DFT results

1. monoclinic GaAlSb₂ (space group Cm, monoclinic): MACE-MPA-0 (machine-learned potential) ΘD (elastic) 249.1 K
2. gamma-TiAl (space group P4/mmm, tetragonal): WC ΘD (elastic) 557.6 K
3. Co (space group Fm-3m): revPBE ΘD (elastic) 489.9 K; vs experimental value: Debye temperature 410 K (cubic)
4. orthorhombic Ga₂B₃P₅ (space group Imm2, orthorhombic): MACE-MPA-0 (machine-learned potential) ΘD (elastic) 516.6 K
5. Li3SI (space group R3): GGA-PBE ΘD (elastic) 282.2 K
6. MgLi2SiS4 (space group Pmn21): GGA-PBE ΘD (elastic) 369.5 K
7. AgBiAsI (space group Pmc21): PET-OMAD-S (machine-learned potential) (remark: doubtful: it relaxed to a cell whose proportions differ from the given one's by over 8%) ΘD (elastic) 129.7 K
8. MgZnSe2 (space group P3m1): GGA-PBEsol ΘD (elastic) 245.5 K
9. face-centered cubic Ni: revPBE ΘD (elastic) 473.1 K; vs experimental value: Debye temperature 375 K (coarse-grained)
10. orthorhombic B₂Al₂P₃As (space group Amm2, orthorhombic): PET-OMat-S (machine-learned potential) ΘD (elastic) 613.6 K
11. tetragonal In₂AlAs₃ (space group I4̄m2, tetragonal): r²SCAN ΘD (elastic) 287.0 K
12. orthorhombic CdCoF₄ (space group Cmmm, orthorhombic): GGA-PBEsol ΘD (elastic) 324.1 K
13. omega-phase Ti: PW91 ΘD (elastic) 473.2 K; vs experimental value: Ti (P63/mmc): Debye temperature 425 K (calorimetric, low-temperature specific heat)
14. SiGe (space group C2/m): GFN1-xTB (tight binding) ΘD (elastic) 384.9 K
15. monoclinic Ga₂AlSbAs₂ (space group Cm, monoclinic): PET-OMat-S (machine-learned potential) ΘD (elastic) 305.2 K
16. rhombohedral GaScO₃ (space group R3̄c, rhombohedral): r²SCAN ΘD (elastic) 591.4 K